Computed values

formula; space group; case; functional; remark; result
monoclinic ZrO2(-111), hydroxylated (4.5 bridging OH per nm²); -; reaction MoOCl4 → MoOCl3* + Cl*, simulation cell cross-section 1.33 nm²; r2SCAN+rVV10; "not checked against measurements; other bonds change too"; reaction energy (from the separated reactants to the adsorbed products) -2.43 eV
CH3NC(CH2)NCH2(ads) → CH3NC(CH2)N(ads) + CH2(ads) on NiSi2(111) with Si termination; -; -; r2SCAN+rVV10//rev-vdW-DF2; the same calculation in rev-vdW-DF2 missed its lab check; activation barrier from the adsorbed reactant 1.12 eV
SiBr4(ads) → SiBr3(ads) + Br(ads) on HfSi(210) (Si termination, b < c < a setting); -; -; harmonic transition-state theory on RPBE//rev-vdW-DF2; -; "log10 of the backward rate constant in s⁻¹ (300 °C, per site at unit coverages) -8.3; log10 of the reaction probability per collision from the gas (300 °C) -7.0"
N on O's site in amorphous Ga2O3; -; charge +1, as N bonded to an O, with O bonded to Ga at 1.86 Å, and N bonded to Ga at 1.90 Å, Ga at 2.00 Å, Ga at 2.03 Å; r²SCAN; a learned potential made the glass; "O-N bond length 1.485 Å; highest harmonic wavenumber of the defect's atoms, with the host held 876 cm-1; Bader charge of that O -0.86 e; Bader charge of that N -0.95 e"
TiSi2O6 in the amorphous state; -; reaction Ti-O + H2O → Ti-OH + H-O of one molecule with one Ti-O bond, attack at Ti with 4 O nearest neighbors, breaking a typical 1.81 Å bond to O, which has 1 Si and 1 Ti as neighbors and a bond angle of 155°; PBE0-D3(BJ) on r2SCAN+rVV10 geometries; "barely checked against measurements; a learned potential made the glass; probably about 0.2 eV too low, to judge by coupled cluster on molecules; the search is unsure in glasses with a metal; the attacked bond doesn't fully break"; transition-state energy (relative to the free gas and the empty glass) 0.40 eV
parallel bilayer of SnSe2 sliding from AbC AbC to AbC BcA stacking; -; stacking sequence read from the bottom up, capital letters denote anions; rev-vdW-DF2; not checked against measurements; lattice constant (fixed at the lone layer's) 3.838 Å
rock-salt magnesia; -; O_i center, lowest formation energy configuration for each q; r²SCAN; "the supercell may bias an open shell's anisotropy; not checked against measurements"; "slope of the formation energy with tensile biaxial strain in the (001) plane (charge +1, Fermi level at the valence band top, minimum over orientations) -214 meV/%; slope of the formation energy with tensile biaxial strain in the (001) plane (charge +1, Fermi level at the valence band top, maximum over orientations) -187 meV/%; slope of the formation energy with tensile strain under uniaxial stress along [110] (charge +1, Fermi level at the valence band top, minimum over orientations) -116 meV/%; slope of the formation energy with tensile strain under uniaxial stress along [110] (charge +1, Fermi level at the valence band top, maximum over orientations) -61 meV/%"
β-silicon nitride; P63/m; P_Si–H_i pair, total magnetic moment 0 μB for q = 0 and 1 μB for q = -1; HISS; "it has rearranged away from the named sites; one charge is never the lowest (negative U); such values missed their lab check"; "relaxation energy (charge 0, from the geometry of charge -1) 2.29 eV; Huang Rhys factor (charge 0, from the geometry of charge -1) 32; effective phonon energy (charge 0, along the 0/-1 configuration coordinate) 69 meV; effective phonon energy (charge -1, along the 0/-1 configuration coordinate) 37 meV; emission width at 0 K (hole capture at charge -1) 0.63 eV"
Mn substituting for Sc at the coincidence interface of Al3Sc(111) with O-terminated α-quartz SiO2(0001); -; one solute atom per 0.87 nm², matched at 3:4 surface cells, rotated by 30°, SiO2 strained by 1.7% and 1.7%; r²SCAN; "not checked against measurements; an idealized interface, with no sites tried inside the SiO2; the partner has distorted; a lower structure may exist; the conductor would break within itself first; the fracture surfaces are metastable; the bare oxygen-rich face may have a lower form"; free-surface segregation energy from a substitutional site in bulk Al3Sc (negative if bound) (solute on the Al3Sc fracture surface) -0.96 eV
HCl adsorbed on the Ir(111) surface precovered with 5.8 × 10^14 I atoms/cm²; -; cell cross-section 1.03 nm^2; rev-vdW-DF2; "this method missed its lab check on clean surfaces; it binds differently on the clean surface"; change in adsorption energy from the clean surface (positive if weaker) -0.20 eV
gas-phase reaction PdCp(allyl) + H2O → Pd(allyl)(OH) + CpH; -; -; ωB97M(2)//PBE0-D3(BJ); not checked against measurements; reaction enthalpy at 298 K 146.2 kJ/mol
the gas-phase dissociation Si(CF3)F → Si(CF3) + F; -; -; CCSD(T)//ωB97X-D3(BJ); not checked against measurements; bond dissociation energy at 0 K 6.26 eV
gaseous NiF; -; name: nickel monofluoride; CCSD(T)//ωB97X-D3(BJ); not checked against measurements; "vertical ionization energy 9.40 eV; adiabatic ionization energy 9.23 eV"
bare ruthenium(0001); -; "tricarbonyl(trimethylenemethane)ruthenium adsorbed on a full inhibitor layer of butanal (bound by butanal → C4H7O* + ½ H2; 3.8 per nm²), less one molecule per cell,, 1.57 nm² supercell, gas pressure 10 Pa"; transition-state theory on optB88-vdW//r2SCAN+rVV10; "not checked against measurements; with estimated vibrations"; log10 of the equilibrium fractional coverage by the intact molecule, ignoring reactions (250 °C) -8.4
In-Ga-Zn oxide (amorphous, 2:1:1 metal atomic ratio); -; "O atom (bonded to 3 In; 3.80 Å from the defect) at an O vacancy holding two H (charge +2; as one H on metal and a hydroxyl; the missing O was bonded to 2 In and 2 Zn; nearest metals Zn at 1.9 Å, In at 2.2 Å, In at 2.2 Å, Zn at 2.6 Å and Zn at 3.5 Å)"; r²SCAN; "not checked against measurements; a learned potential made the glass; without the cell's charged background, about 0.2 eV higher per unit of positive charge; with the core hole its sign may differ"; "initial-state O 1s binding-energy shift (relative to its element's mean in the defect-free film) -0.30 eV; initial-state O 1s binding-energy shift (relative to the same atom without the defect) 0.16 eV"
gas-phase reaction ZrF → Zr + F; -; -; a collision-limit estimate on PBE0-D3(BJ); "not checked against measurements; a ground state's spin is unsure; spin-orbit coupling is treated only roughly"; "log10 of an upper bound on the high-pressure rate constant in s⁻¹ (200 °C) -52.3; log10 of an upper bound on the high-pressure rate constant in s⁻¹ (300 °C) -40.5; log10 of an upper bound on the high-pressure rate constant in s⁻¹ (400 °C) -32.2"